DFT results

## ScNiC₂ [P4/nmm, #129]
WC results
cell volume per atom: 10 Å³ per atom

## YB [Cmcm, #63]
r2SCAN results
density of states within about 0.2 eV of the Fermi energy: 0.610 states/eV per atom
average band velocity magnitude at EF: 4.362 10⁵ m/s